* non-crystalline In–Ga–Zn oxide with [In]:[Ga]:[Zn] = 4:1:1, In atom (with a share of the trapped electrons; neighbours O at 2.13, 2.20, 2.21 and 2.40 Å; nearest metal Ga at 2.66 Å; 1.93 Å from the defect) at an O vacancy (charge 0; the missing O was bonded to 1 In and 2 Ga; nearest metals Ga at 1.4 Å, In at 1.9 Å, Ga at 2.0 Å, In at 3.5 Å and In at 3.6 Å): r2SCAN ΔSCF (remark: not checked against measurements; a learned potential made the glass) In 3d XPS binding energy shift vs. the mean over In atoms in the defect-free film -0.42 eV
* a-InGaZnO₄ (cooling rate 3 K/ps), In atom (neighbours O at 2.05, 2.07, 2.08, 2.20 and 2.29 Å; nearest metal Zn at 3.15 Å; 2.67 Å from the defect) at interstitial H (charge +1; as a hydroxyl; nearest metals In at 2.5 Å, In at 2.7 Å, In at 2.7 Å, Zn at 2.7 Å and Ga at 2.7 Å): HSE06 ΔSCF on r2SCAN geometries (remark: not checked against measurements; a learned potential made the glass; without the cell's charged background, about 0.2 eV higher per unit of positive charge) In 3d XPS binding energy shift vs. the mean over In atoms in the defect-free film 0.47 eV
* In-Zn-O in the amorphous phase (In:Zn at. ratio 1:1), random atom, no defects: LAK ΔSCF on r2SCAN geometries (remark: not checked against measurements; a learned potential made the glass) In 3d BE shift vs. the defect-free film's In mean (average of 8 sites) 0.18 eV, In 3d binding energy minus its mean over In atoms in the defect-free film, lowest of 8 sites -0.23 eV, In 3d chemical shift with respect to the average In 3d binding energy in the defect-free film, highest of 8 sites 0.64 eV, 1σ scatter in ΔE_B(In 3d) over 8 sites 0.31 eV, In 3d core-level shift (CLS) averaged over the 3 sites with 5 O as bonded neighbours and referenced to the mean In binding energy in the defect-free film 0.13 eV, In 3d core-level shift (CLS) averaged over the 5 sites with 6 O as bonded neighbours and referenced to the mean In binding energy in the defect-free film 0.21 eV
* amorphous Al₂O₃/amorphous In₃GaZn₂O₈ heterostructure, In atom (bonded to 6 O at 2.12 to 2.28 Å; 6.6 Å into the amorphous In3GaZn2O8 from the interface) in a stack: HSE06 ΔSCF (remark: atoms' shifts narrowly missed their lab check; one small model of the interface) In 3d binding energy shift relative to the average inside the amorphous In₃GaZn₂O₈ -0.36 eV
* non-crystalline In–Ga–Zn oxide with [In]:[Ga]:[Zn] = 1:3:2, In atom (with a share of the trapped electrons; neighbours O at 2.08, 2.15, 2.24 and 2.64 Å; nearest metal Ga at 2.57 Å; 3.81 Å from the defect) at interstitial H (charge -1; as a hydroxyl; nearest metals Zn at 2.4 Å, Zn at 2.5 Å, Zn at 2.8 Å, In at 2.9 Å and Ga at 2.9 Å): LAK ΔSCF on r2SCAN geometries (remark: not checked against measurements; a learned potential made the glass; metals trap two of the electrons, and in HSE06 such forms are almost never as stable as charge +1; without the cell's charged background, about 0.2 eV higher per unit of positive charge) In 3d XPS binding energy shift vs. the mean over In atoms in the defect-free film -0.26 eV
* non-crystalline In–Ga–Zn oxide with [In]:[Ga]:[Zn] = 3:1:1, metal atom (of those within 4 Å) whose 1s level changes most at an O vacancy (charge +2): r2SCAN ΔSCF (remark: not checked against measurements; a learned potential made the glass; without the cell's charged background, about 0.2 eV higher per unit of positive charge; some sites aren't minima in HSE06; some sites include a lasting rearrangement of the glass) In 3d ⟨ΔE_b⟩ over 10 In sites (zero at the mean In binding energy of the film without defects) 0.41 eV, minimum In 3d core-level shift (CLS) across 10 In sites, referenced to the mean In binding energy in the defect-free film 0.08 eV, In 3d binding energy minus its mean over In atoms in the defect-free film, highest of 10 sites where the atom in question is In 0.79 eV, In 3d core-level shift (CLS) averaged over the 3 sites with 4 O as bonded neighbours and referenced to the mean In binding energy in the defect-free film 0.64 eV, In 3d core-level shift (CLS) averaged over the 7 sites with 5 O as bonded neighbours and referenced to the mean In binding energy in the defect-free film 0.31 eV
* amorphous In2O3, In atom (with a share of the trapped electrons; neighbours O at 2.07, 2.11 and 2.16 Å; nearest metal In at 2.80 Å; 1.76 Å from the defect) at an O vacancy (charge 0; the missing O was bonded to 4 In; nearest metals In at 1.8 Å, In at 2.0 Å, In at 2.6 Å, In at 3.0 Å and In at 3.7 Å): LAK ΔSCF on r2SCAN geometries (remark: not checked against measurements; a learned potential made the glass; it may ionize in a larger cell) In 3d XPS binding energy shift vs. the mean over In atoms in the defect-free film -0.33 eV
* non-crystalline In–Ga–Zn oxide with [In]:[Ga]:[Zn] = 2:2:1, In atom (neighbours O at 2.11, 2.12, 2.14, 2.17 and 2.18 Å; nearest metal Zn at 3.13 Å; 3.02 Å from the defect) at interstitial H (charge +1; as a hydroxyl; nearest metals In at 2.5 Å, In at 2.7 Å, In at 2.7 Å, In at 2.7 Å and Zn at 2.7 Å): HSE06 ΔSCF on r2SCAN geometries (remark: not checked against measurements; a learned potential made the glass; includes a lasting rearrangement of the glass; without the cell's charged background, about 0.2 eV higher per unit of positive charge) In 3d XPS binding energy shift vs. the mean over In atoms in the defect-free film 0.12 eV
* non-crystalline In–Ga–Zn oxide with [In]:[Ga]:[Zn] = 10:1:1, In atom (neighbours O at 2.13, 2.16, 2.23, 2.23 and 2.51 Å; H at 1.85 Å; nearest metal In at 3.27 Å; 1.85 Å from the defect) at an O vacancy holding one H (charge -1; as H on metal; the missing O was bonded to 3 In; nearest metals In at 2.1 Å, In at 2.1 Å, In at 3.1 Å, In at 3.6 Å and Ga at 3.7 Å): r2SCAN ΔSCF (remark: not checked against measurements; a learned potential made the glass; it may ionize in a larger cell; metals trap two of the electrons, and in HSE06 such forms are almost never as stable as charge +1; includes a lasting rearrangement of the glass; without the cell's charged background, about 0.2 eV higher per unit of positive charge) In 3d XPS binding energy shift vs. the mean over In atoms in the defect-free film -0.02 eV
* non-crystalline In–Ga–Zn oxide with [In]:[Ga]:[Zn] = 2:1:2, In atom (neighbours O at 2.10, 2.13, 2.13, 2.14 and 2.15 Å; nearest metal Zn at 2.97 Å), defect-free, melt-quenched sample 3: HSE06 ΔSCF on r2SCAN geometries (remark: not checked against measurements; a learned potential made the glass) In 3d XPS binding energy shift vs. the mean over In atoms in the defect-free film -0.25 eV
* non-crystalline In–Ga–Zn oxide with [In]:[Ga]:[Zn] = 1:2:1, In atom (with a share of the trapped electrons; neighbours O at 2.08, 2.17, 2.34 and 2.34 Å; nearest metal In at 2.73 Å; 3.35 Å from the defect) at an O vacancy holding one H (charge -1; as H on metal; the missing O was bonded to 1 Ga and 3 Zn; nearest metals Zn at 1.7 Å, Zn at 1.8 Å, Zn at 2.3 Å, Ga at 2.8 Å and In at 3.5 Å): LAK ΔSCF on r2SCAN geometries (remark: not checked against measurements; a learned potential made the glass; metals trap two of the electrons, and in HSE06 such forms are almost never as stable as charge +1; without the cell's charged background, about 0.2 eV higher per unit of positive charge) In 3d XPS binding energy shift vs. the mean over In atoms in the defect-free film -0.53 eV
* amorphous In-Ga-Zn oxide (In:Ga:Zn = 4:2:3), In atom (with a share of the trapped electrons; neighbours O at 2.16, 2.22 and 2.26 Å; H at 2.28 Å; nearest metal In at 2.80 Å; 1.71 Å from the defect) at an O vacancy holding one H (charge -1; as H on metal; the missing O was bonded to 2 In and 1 Zn; nearest metals In at 1.7 Å, In at 2.1 Å, Zn at 2.1 Å, In at 3.4 Å and In at 3.5 Å): LAK ΔSCF on r2SCAN geometries (remark: not checked against measurements; a learned potential made the glass; metals trap two of the electrons, and in HSE06 such forms are almost never as stable as charge +1; without the cell's charged background, about 0.2 eV higher per unit of positive charge) In 3d XPS binding energy shift vs. the mean over In atoms in the defect-free film 0.19 eV
* amorphous In-Ga oxide (In:Ga = 3:1), In atom (with a share of the trapped electrons; neighbours O at 2.12, 2.22, 2.24, 2.27 and 2.61 Å; nearest metal In at 2.79 Å; 5.37 Å from the defect) at an O vacancy holding one H (charge -1; as H on metal; the missing O was bonded to 3 In and 1 Ga; nearest metals Ga at 1.6 Å, In at 2.3 Å, In at 2.6 Å, In at 3.0 Å and In at 3.6 Å): r2SCAN ΔSCF (remark: not checked against measurements; a learned potential made the glass; it may ionize in a larger cell; metals trap two of the electrons, and in HSE06 such forms are almost never as stable as charge +1; without the cell's charged background, about 0.2 eV higher per unit of positive charge) In 3d XPS binding energy shift vs. the mean over In atoms in the defect-free film -0.45 eV